Calculated properties

Calculations on a neutral gold vacancy (10-fold site) in Au2Al (space group #36) (aluminum-rich, 36 atoms/cell) with DFT-PBEsol yield a formation energy of 0.42 eV. With r2SCAN+SOC, we obtain for a (101) slab of CaTi2Ir3 (space group #123) (8.7 Å thin film) a work function of 3.60 eV. With HSE12s, we obtain for MoAl12 (space group #204) (remark: doubtful) a density of states within about 0.4 eV of the Fermi level of 0.258 states/eV per atom. With HISS, we obtain for a (001) slab of MnCoPt2Ni2 (space group #10) (6.3 Å thin film) a net magnetic moment of 1.48 μB per atom. Calculations on a substitutional bromine impurity at the sulfur site in Pt2AgS4 (space group #141) (site fraction 1/16) with DFT-PBEsol yield a density of states within about 0.4 eV of the Fermi level of 0.429 states/eV per atom. Calculations on a (10-10)-oriented film of Mg3La3PdIn2 (≈13-Å-thick layer, indices in the ordered crystal's lattice basis) with DFT-PBEsol yield a density of states within about 0.2 eV of the Fermi level of 1.141 states/eV per atom. With PET-MAD-S 1.6 (machine-learned potential), we obtain for a (101) slab of Cd2GeSe4 (space group #121) (5.2 Å thin film) a surface energy of 0.25 J/m². With DFT-HSE06, we obtain for a neutral nitrogen vacancy (next to 3 Al and 1 Ga) in YGaAl6N8 (space group #111) (supercell size: 32 atoms) (remark: doubtful) a theoretical widest gap near the Fermi level of 2.231 eV and a net spin moment of the cell of 1 μB. With DFT-PBEsol, we obtain for a neutral aluminum interstitial in Nb3Mo3Al2C4 (space group #156) (48-site supercell, all Δμ = 0 relative to the elemental phases) (remark: doubtful: the cells may differ in a second way, such as a distortion that only some of them made, so their differences needn't come from the stated change) a formation energy of 2.59 eV. With rVV10, we obtain for a substitutional tellurium impurity at the arsenic site (3-fold site) in As2Se3 (space group #12) (12.5% Te-doped) a theoretical gap between filled and empty levels of 0.000 eV. Calculations on the (101) surface of Cs2RuO2Cl4 (space group I4/mmm) (11.6 Å film) with HISS+SOC yield an ionization potential of 7.98 eV. Calculations on a (10-10) slab of Co3Zn (space group #166) (6.5 Å thin film) with DFT-PBEsol yield a surface energy of 2.33 J/m². With revTPSS, we obtain for a substitutional antimony impurity at the tellurium site (site 3 of 6) in Mg2BeCd3Te6 (space group #156) (16.7% Sb-doped) (remark: doubtful) a net spin moment of the cell of 0.120 μB and a largest spin moment on one atom of 0.045 μB. With DFT-PBEsol, we obtain for Li6S2Se (space group #139) a volume of 16.2 Å³ per atom. With DFT-r2SCAN, we obtain for a neutral Ru-on-Ti antisite in Ti2Ru3IrAl2 (space group P4/mmm) (32-atom cell) a mean outward shift of the defect site's first shell of neighbours of 0.004 Å and a largest shift of a host atom of 0.046 Å. With r2SCAN+SOC, we obtain for a rhodium substitutional in Mo (space group #229) (site fraction 1/32) a density of states within about 0.4 eV of the Fermi level of 0.670 states/eV per atom. Calculations on the (110) surface of Zr2Ta2Rh (space group I4/mmm) (7.0 Å film) with r2SCAN+D3(BJ)+SOC yield a density of states within about 0.2 eV of the Fermi level of 1.048 states/eV per atom. Calculations on a substitutional molybdenum impurity at the manganese site in MnNi6Ga (space group #123) (site fraction 1/4) with DFT-PBEsol yield a density of states within about 0.4 eV of the Fermi level of 1.010 states/eV per atom, a spin polarisation near the Fermi level of 9.27 %, a net spin moment of the cell of 13.85 μB and a largest spin moment on one atom of 3.061 μB. With DFT-PBEsol, we obtain for Cu4Zn2SnGeSeS3Te4 (space group #8) a formation energy of -0.25 eV per atom. With BEEF-vdW, we obtain for a (101) slab of Fe4CoAl (space group #123) (10.7 Å thin film) (remark: doubtful: it includes the strain energy of another functional's geometry) a surface energy of 2.28 J/m². Calculations on a neutral Ti interstitial in Ti3InS6 (space group R-3) (40-atom cell) with DFT-HSE06 yield a density of states within about 0.4 eV of the Fermi level of 0.309 states/eV per atom. With DFT-PBEsol, we obtain for a substitutional sulfur impurity at the tellurium site in MgPd7As2Te2 (space group #139) (site fraction 1/4) a substitution energy of 0.68 eV. With DFT-r2SCAN, we obtain for a (001) slab of Zr3CoGe2 (space group #62) (10.4 Å thin film) a density of states within about 0.2 eV of the Fermi level of 0.748 states/eV per atom. Calculations on MgSc2N (space group #194) with DFT-PBEsol (remark: without LO-TO splitting) yield a highest zone-center phonon frequency of 483 cm⁻¹. Calculations on the (111) surface of Rh6Al2B (space group Fm-3m) (18.0 Å film) with r2SCAN+SOC yield a density of states within about 0.2 eV of the Fermi level of 0.679 states/eV per atom. With GAM, we obtain for neutral antisite copper on the silver sublattice in AgCuS (space group #63) (24-site supercell, all Δμ = 0 relative to the elemental phases) a formation energy of 0.06 eV. Calculations on a substitutional aluminum impurity at the zinc site in Mg4Zn3O7 (space group #146) (site fraction 1/6) with DFT-r2SCAN yield a lattice constant a of 7.950 Å, a lattice constant c of 7.353 Å, a mean distance from the doped site to its 6 nearest neighbours of 1.974 Å and a change in volume per atom of 1.022 %. With LDA (VWN), we obtain for Cr2CoGe (space group #216) (remark: doubtful) a theoretical band gap of 0.00 eV. Calculations on a sheet of Nb2Sn3S6Se4 (space group Cm) (2 layers) with HSE06+D3(BJ) (remark: doubtful) yield an ionization potential of 5.76 eV. Calculations on Ta7Ru6B8 (space group P6/m) with MS-B86bl yield a density of states within about 0.4 eV of the Fermi level of 0.372 states/eV per atom. Calculations on a two-dimensional crystal of Mg2MnCl6 (space group #12) (2 ML) with DFT-HSE06 yield a mean electron effective mass of 1.18 electron masses. Calculations on a substitutional gold impurity at the niobium site in 2H-NbS2 (site fraction 1/8) with vdW-DF-cx yield a substitution energy of 4.65 eV.